[HSE] DyLiSe2 (space group R-3m, #166) (remark: 4f levels left out): theoretical least direct gap = 3.54 eV
[r²SCAN] Fe2Cs15O3 (space group P321, #150): largest atomic moment = 3.12 μB, magnetisation = 0.00 T, size of the spin polarisation at Fermi level = 3 %, lead of parallel spins over the best other order = -323 meV per magnetic atom